Task: estimate the M06-SX result for Sc4S2TeSeCl4 in Cm, #8.
Answer: calculated band gap 1.95 eV

Q: What does r2SCAN give for LaCoPtSi2 in P4/nmm, #129 (FM ordering)?
A: The calculated band gap is 0.00 eV.

Task: estimate the r2SCAN+rVV10 result for SiH3BrClF in Pnma, #62.
Answer: calculated band gap 2.54 eV

Q: What does r2SCAN+rVV10 give for SrPdO3 in P63/mmc (on the lattice of SrNiO3)?
A: The calculated band gap is 1.08 eV.

Task: estimate the r2SCANh result for Zn6S2Te3Se in P1, #1 (at a pressure of 2 GPa).
Answer: calculated band gap 2.36 eV

Q: What does HSE06 give for double perovskite Ba2MgUO6?
A: The calculated band gap is 3.98 eV.

Q: What does GW (G0W0 from PBE) give for InAlPAs in Pmm2, #25?
A: The calculated band gap is 1.67 eV.

Q: What does HSE06 give for TiPtGe in P4/nmm, #129 (+0.75% isotropic strain within the (001) plane)?
A: The calculated band gap is 0.00 eV.

Task: estimate the LAK result for GeSe3 in P21/m (+0.8% biaxial strain in the (001) plane) (remark: doubtful: the gap is so narrow that the bands may be crossed or inverted).
Answer: calculated band gap 0.10 eV
In the lab, GeSe3 (amorphous) shows an optical gap of 2.04 eV (film, evaporated, as-deposited, Tauc plot).

Q: What does HSEsol give for Zr3AlSe in Cmcm, #63 (lattice parameters set to Zr3AlS values)?
A: The calculated band gap is 0.00 eV.

Task: estimate the HSE06+D3 result for C10H4O2S4 in P-1, #2.
Answer: calculated band gap 1.96 eV

Q: What does HSE06 give for Cs2ZrI3Cl3 in Fmm2, #42?
A: The calculated band gap is 2.96 eV.

Q: What does HSE06 give for MoW2Se3Te3 in P3m1, #156?
A: The calculated band gap is 0.00 eV.

Task: estimate the QSGW result for selenium dioxide (SeO2) in P21, #4.
Answer: calculated band gap 5.73 eV

Q: What does HSE03 give for RbCu4Bi3 in P4/mmm, #123?
A: The calculated band gap is 0.00 eV.

Q: What does TASK give for Sr2Hf2ZrO8 in C2/m, #12 (lattice parameters set to Ba2Hf2ZrO8 values)?
A: The calculated band gap is 5.31 eV.

Task: estimate the HSE06+D3(BJ) result for C10H2CuF12O4 in P-1, #2.
Answer: calculated band gap 3.80 eV

Q: What does TM give for Pb5S2SeTe2 in I4mm, #107 (at a pressure of 6 GPa)?
A: The calculated band gap is 0.00 eV.

Q: What does DSH give for C6H4BrNO in P21, #4?
A: The calculated band gap is 4.02 eV.

Task: estimate the r2SCAN result for ZrZnInAl in Pmmm, #47.
Answer: calculated band gap 0.00 eV

Q: What does rev-vdW-DF2 give for NbMoSe4 in P-3m1, #164 (uniaxial strain ∥ [11-20]: +1.5%, transverse dimensions constant)?
A: The calculated band gap is 0.00 eV.

Q: What does PBE0 give for Mg2AuInS4 in Pmm2, #25?
A: The calculated band gap is 1.79 eV.

Task: estimate the r2SCAN result for bcc Ar in Im-3m (at 4 GPa).
Answer: calculated band gap 10.04 eV
Experiment gives Ar (solid) at ambient pressure a band gap of 14.2 eV (direct).

Q: What does r2SCAN+D3(BJ) give for In4Se5S3 in Cm, #8 (Cm-ordered, unlike-pair fraction 33%)?
A: The calculated band gap is 0.55 eV.

Task: estimate the HISS result for NiFe8Pt3 in P2/m, #10.
Answer: calculated band gap 0.00 eV

Task: estimate the r2SCANh result for PbGeSi4N8 in I-4, #82.
Answer: calculated band gap 3.16 eV

Task: estimate the rMS-RPBEl result for CoRhNi4Zn2C2 in I4/mmm, #139.
Answer: calculated band gap 0.00 eV

Q: What does LDA give for C3H5AuClN in P21/m, #11 (at a pressure of 4 GPa)?
A: The calculated band gap is 2.93 eV.

Task: estimate the HSE06 result for Ta6MoW4Rh in Imm2, #44.
Answer: calculated band gap 0.00 eV

Q: What does LDA give for In5GaAs4Sb2 in Pmm2, #25?
A: The calculated band gap is 0.00 eV.

Q: What does DD-r2SCANH give for PNO in Cc?
A: The calculated band gap is 8.51 eV.

Q: What does HSE06 give for Ni3Pd in I4/mmm (no spin)?
A: The calculated band gap is 0.00 eV.